Simulation summary

ZrO2 (polar orthorhombic Pca2₁) doped with Zn on 3.12% of the cation sublattice and charge-balanced by vacancies on 1.56% of O sites, (001) epitaxial film, +2% biaxial strain, alloy modeled by one Zr31ZnO63 SQS; r2SCAN+rVV10 (remark: not checked against measurements); unit-cell dimension a 5.369 angstrom; lattice parameter b 5.160 angstrom; lattice parameter c 5.037 angstrom
wurtzite GaN, N vacancy complexed with Ga-site Mn (VN–MnGa), charge +1, spin 2, about Cs symmetry, nucleus: N with 1 Mn at 1.93 Å and 3 Ga at 1.98 Å, 1.93 Å from the atom with the most spin; r2SCAN on HSE06 geometries; ¹⁴N nuclear quadrupole coupling constant 1.02 MHz; spin density integrated over the atom's Voronoi cell -0.049 electrons
zinc-blende GaP (F-43m), N on P's site next to O on P's site, charge 0, spin 1/2, about Cs symmetry, nucleus: P with 4 Ga at 2.35 to 2.38 Å, 5.51 Å from the atom with the most spin; hybrid DFT (HSE06); spin density integrated over the atom's Voronoi cell 0.013 electrons; local s-channel spin population (PAW-sphere projection) 0.002 electrons; spin-up minus spin-down p occupation in the atom's PAW sphere 0.006 electrons
a-In–Ga–Zn–O with cation ratio In:Ga:Zn = 2:3:1, O atom (bonded to 2 In, 1 Ga and 1 Zn; 3.31 Å from the defect) at interstitial H (charge +1; as a hydroxyl; nearest metals Ga at 2.4 Å, Ga at 2.7 Å, Ga at 2.7 Å, Ga at 3.4 Å and In at 3.5 Å); DFT (r2SCAN) (remark: such values missed their lab check; a learned potential made the glass); ¹⁷O C_Q -3.67 MHz; EFG asymmetry parameter η 0.44
ferroelectric orthorhombic (Pca2_1) Hf0.5Zr0.5O2(001) sandwiched between short-circuited Co-terminated CoSi2(001) electrodes, film: 8 cation layers of ordered alloy, electrodes: fluorite-type CoSi2 strained to film, model: abrupt and single-domain, polarization reference: cubic fluorite; self-consistent HSE06 on r2SCAN+rVV10 geometries (remark: the same calculation in HSE06 missed its lab check; the electrode is strained by up to 5.1%; sensitive to the k-mesh; a hybrid is unreliable in the metal); hole barrier Φ_h at the interface with positive bound polarization charge 2.18 eV
Rh(111) (clean surface), C atom (in CH3; bonded to 3 H, and to 3 Rh of the surface) of the adsorbed product of the step Pt(MeCp)Me3 → Pt(MeCp)Me2* + Me*, adsorbed at an areal density of 1.01/nm²; RPBE ΔSCF on r2SCAN+rVV10 geometries (remark: its lab check passed, but had no case like this; the product may have lower forms); C 1s binding energy (referenced to the Fermi level, calibrated to one measured line) 284.00 eV
H/Ru(0001) (1 ML, fcc hollow), Si atom (bonded to H and N, and to 3 Ru of the surface) of intact adsorbed SiH3(NEt2), adsorbed at an areal density of 0.99/nm²; r2SCAN+rVV10; silicon–hydrogen bond length 1.50 angstrom; silicon–nitrogen bond length 1.76 angstrom; shortest Si–Ru_surf bond distance 2.38 angstrom; distance from Si to the farthest surface Ru atom bonded to it 2.90 angstrom; vertical distance above the highest heavy atom of the adsorbate-free surface 2.2 angstrom
Si/C co-substituted zinc-blende Al0.75Sc0.25N with cation-site Si and anion-site C fractions of 8.33% and 8.33% respectively, 0 GPa, Al32Sc12Si4C4N44 quasirandom supercell, single configuration; r2SCAN+rVV10 (remark: not checked against measurements); energy referenced to the wurtzite polymorph 102.8 meV per formula unit